r²SCAN+rVV10 with HSE06 band edges gives Fm-3m KF(100) with an Im-3m Na(100) overlayer (remark: this method failed a lab check: a barrier's change between two metals on one substrate) an electron barrier of 1.11 eV and a hole barrier of 7.29 eV. r²SCAN+rVV10 with HSE06 band edges gives Fm-3m CaO(100) with a Pm-3n Nb3Ge(100) overlayer (remark: this method failed a lab check: a barrier's change between two metals on one substrate) an electron barrier of 1.77 eV and a hole barrier of 3.55 eV. r²SCAN+rVV10 with HSE06 band edges predicts that Fm-3m CdF2(111) with a P63mc Ru7B3(0001) overlayer (remark: this method failed a lab check: a barrier's change between two metals on one substrate) has an electron barrier of 0.391 eV and a hole barrier of 4.83 eV. r²SCAN with hybrid band edges predicts that amorphous Al0.5Si0.5O1.27N0.32 on 4H-SiC (remark: a learned potential made the glass; this method failed a lab check: barrier for electrons) has an electron barrier of 1.70 eV. r²SCAN with HSE06 band edges gives a HfC/ZnS(001) Schottky contact (remark: this method failed a lab check: a barrier's change between two contacts on one III–V crystal; this method failed a lab check: a barrier's change between two nitrides or other such compounds on Si or Ge) an electron barrier of 0.890 eV and a hole barrier of 2.47 eV. r²SCAN+rVV10 with HSE06 band edges gives monolayer Sb2Te3 on a Cr(110) electrode (remark: the sheet didn't stay whole; this method failed a lab check: a barrier's change between two contacts, against spectra) an electron barrier of -0.0712 eV and a hole barrier of 0.805 eV. r²SCAN with HSE06 band edges gives a Zr5Si3/GaP(110) Schottky contact (remark: this method failed a lab check: a barrier's change between two contacts on one III–V crystal; this method failed a lab check: a barrier's change between two nitrides or other such compounds on Si or Ge) an electron barrier of 1.08 eV and a hole barrier of 1.15 eV. r²SCAN+rVV10 with HSE06 band edges predicts that F-43m BeS(100) with a P4/nmm HfSiS(001) overlayer (remark: this method failed a lab check: a barrier's change between two metals on one substrate) has an electron barrier of 2.55 eV and a hole barrier of 1.52 eV. r²SCAN with HSE06 band edges gives a Ba/InAs(100) Schottky contact (remark: this method failed a lab check: a barrier's change between two contacts on one III–V crystal; this method failed a lab check: a barrier's change between two nitrides or other such compounds on Si or Ge) an electron barrier of -0.683 eV and a hole barrier of 0.933 eV. r²SCAN+rVV10 with HSE06 band edges gives F-43m GaAs(110) with a Fm-3m Au(110) overlayer (remark: this method failed a lab check: a barrier's change between two metals on one substrate) an electron barrier of 0.798 eV and a hole barrier of 0.508 eV. Experimentally, Au on GaAs has a Schottky barrier for electrons of 0.88 eV (single crystal, (110) face, in situ cleaved, n-type, IV) and a Schottky barrier for holes of 0.5 eV (5e+16 carriers per cm³, p-type, contact baked at 90-120 C only, electrical measurements). r²SCAN with HSE06 band edges predicts that HfB2 on GaP(110) (remark: this method failed a lab check: a barrier's change between two contacts on one III–V crystal; this method failed a lab check: a barrier's change between two nitrides or other such compounds on Si or Ge) has an electron barrier of 0.910 eV and a hole barrier of 1.32 eV. r²SCAN+rVV10 with HSE06 band edges gives F-43m ZnS(110) with a Pm-3m SrMg(110) overlayer (remark: this method failed a lab check: a barrier's change between two metals on one substrate) an electron barrier of 1.36 eV and a hole barrier of 2.05 eV.